compound, symmetry, theory, result
AcAlMoO6, #149, r2SCAN meta-GGA, principal EFG component Vzz at the Mo site 0.53 ×10²¹ V/m²; Mo quadrupolar asymmetry parameter ηQ 0.00; absolute value of eQV_zz/h at the molybdenum nucleus 0.282 MHz; highest zero-field quadrupole resonance frequency of the Mo nuclei 0.085 MHz; principal EFG component Vzz at the O site 2.60 ×10²¹ V/m²; O quadrupolar asymmetry parameter ηQ 0.46
RbCu2ICl2, #11, r2SCAN+rVV10, principal EFG component Vzz at the Rb site 1.69 ×10²¹ V/m²; Rb quadrupolar asymmetry parameter ηQ 0.02; absolute value of eQV_zz/h at the rubidium nucleus 5.44 MHz; highest zero-field quadrupole resonance frequency of the Rb nuclei 2.72 MHz; principal EFG component Vzz at the Cu site 2.65 ×10²¹ V/m²; Cu quadrupolar asymmetry parameter ηQ 0.55
V6FePd, Pm-3, r2SCAN meta-GGA, principal EFG component Vzz at the V site 2.73 ×10²¹ V/m²; V quadrupolar asymmetry parameter ηQ 0.43; absolute value of eQV_zz/h at the vanadium nucleus 3.43 MHz; highest zero-field quadrupole resonance frequency of the V nuclei 0.720 MHz; principal EFG component Vzz at the Fe site 0.00 ×10²¹ V/m²; principal EFG component Vzz at the Pd site 0.00 ×10²¹ V/m²
Ba2CaSnSe4, #10, r2SCAN+rVV10, principal EFG component Vzz at the Ca site 0.58 ×10²¹ V/m²; Ca quadrupolar asymmetry parameter ηQ 0.01; absolute value of eQV_zz/h at the calcium nucleus 0.573 MHz; highest zero-field quadrupole resonance frequency of the Ca nuclei 0.123 MHz; principal EFG component Vzz at the Sn site 0.35 ×10²¹ V/m²; Sn quadrupolar asymmetry parameter ηQ 0.17
ordered NbGa0.5Al0.5, #11, r2SCAN meta-GGA, principal EFG component Vzz at the Ga site 2.12 ×10²¹ V/m²; Ga quadrupolar asymmetry parameter ηQ 0.15; absolute value of eQV_zz/h at the gallium nucleus 8.77 MHz; highest zero-field quadrupole resonance frequency of the Ga nuclei 4.40 MHz; principal EFG component Vzz at the Al site -0.63 ×10²¹ V/m²; Al quadrupolar asymmetry parameter ηQ 0.53
Ti2VMo3, #65, r2SCAN meta-GGA, principal EFG component Vzz at the V site 0.19 ×10²¹ V/m²; V quadrupolar asymmetry parameter ηQ 0.92; absolute value of eQV_zz/h at the vanadium nucleus 0.236 MHz; highest zero-field quadrupole resonance frequency of the V nuclei 0.046 MHz
CsFeF4, #129, r2SCAN+U, principal EFG component Vzz at the Fe site -8.12 ×10²¹ V/m²; Fe quadrupolar asymmetry parameter ηQ 0.00
Pr2ZnMnO6, #12, r2SCAN+U, principal EFG component Vzz at the Zn site -0.98 ×10²¹ V/m²; Zn quadrupolar asymmetry parameter ηQ 0.25; absolute value of eQV_zz/h at the zinc nucleus 2.88 MHz; highest zero-field quadrupole resonance frequency of the Zn nuclei 0.853 MHz; principal EFG component Vzz at the Mn site -0.57 ×10²¹ V/m²; Mn quadrupolar asymmetry parameter ηQ 0.66
YMg2GeN, P4/mmm, r2SCAN meta-GGA, principal EFG component Vzz at the Y site -14.7 ×10²¹ V/m²; Y quadrupolar asymmetry parameter ηQ 0.00; principal EFG component Vzz at the Mg site -3.94 ×10²¹ V/m²; Mg quadrupolar asymmetry parameter ηQ 0.24; absolute value of eQV_zz/h at the magnesium nucleus 19.0 MHz; highest zero-field quadrupole resonance frequency of the Mg nuclei 5.62 MHz
TlAgPbCl4, P21/m, r2SCAN+rVV10, principal EFG component Vzz at the Tl site -9.14 ×10²¹ V/m²; Tl quadrupolar asymmetry parameter ηQ 0.95; principal EFG component Vzz at the Ag site -6.90 ×10²¹ V/m²; Ag quadrupolar asymmetry parameter ηQ 0.17; principal EFG component Vzz at the Pb site -11.1 ×10²¹ V/m²; Pb quadrupolar asymmetry parameter ηQ 0.93
ZrFe4Zn, #216, r2SCAN meta-GGA, principal EFG component Vzz at the Zr site 0.00 ×10²¹ V/m²; principal EFG component Vzz at the Fe site -7.91 ×10²¹ V/m²; Fe quadrupolar asymmetry parameter ηQ 0.00; principal EFG component Vzz at the Zn site 0.00 ×10²¹ V/m²
Tl2HgI8, #12, r2SCAN+rVV10, principal EFG component Vzz at the Tl site 16.5 ×10²¹ V/m²; Tl quadrupolar asymmetry parameter ηQ 0.44
Mg4Pt5Al, #123, r2SCAN meta-GGA, principal EFG component Vzz at the Al site -0.32 ×10²¹ V/m²; Al quadrupolar asymmetry parameter ηQ 0.00; absolute value of eQV_zz/h at the aluminum nucleus 1.15 MHz; highest zero-field quadrupole resonance frequency of the Al nuclei 0.344 MHz
KH2Cl3, C2/c, r2SCAN meta-GGA, principal EFG component Vzz at the K site -0.64 ×10²¹ V/m²; K quadrupolar asymmetry parameter ηQ 0.69; absolute value of eQV_zz/h at the potassium nucleus 0.926 MHz; highest zero-field quadrupole resonance frequency of the K nuclei 0.498 MHz; principal EFG component Vzz at the H site 1.22 ×10²¹ V/m²; H quadrupolar asymmetry parameter ηQ 0.02
NbRh6Ga5, #71, r2SCAN meta-GGA, principal EFG component Vzz at the Nb site -1.00 ×10²¹ V/m²; Nb quadrupolar asymmetry parameter ηQ 0.86; absolute value of eQV_zz/h at the niobium nucleus 7.77 MHz; highest zero-field quadrupole resonance frequency of the Nb nuclei 1.21 MHz
ScBr4, #12, r2SCAN+rVV10, principal EFG component Vzz at the Sc site -0.151 ×10²¹ V/m²; Sc quadrupolar asymmetry parameter ηQ 0.91; absolute value of eQV_zz/h at the scandium nucleus 0.802 MHz; highest zero-field quadrupole resonance frequency of the Sc nuclei 0.156 MHz